DFT results

When the band of the Si-O stretch of OH bonded to Hf and Si (one mode per cell) at the reacting site after the step Hf-O-H* + ZnEt2 → Hf-O-ZnEt* + C2H6 (earlier: HfCl4 binds at O-H and loses Cl as HCl, then H2O replaces the grafted group's Cl with OH, releasing HCl (three times)) on low-cristobalite SiO2(101) (single-silanol coverage: 4.9 nm⁻²) (1.6 nm² surface cell) is calculated with r2SCAN+rVV10 (remark: the product may have lower forms), the d_avg of the bonds involved in the stretching mode is 1.669 Å and the longitudinal interatomic force constant (Cartesian IFC) of the bond is 19.7 eV/Å².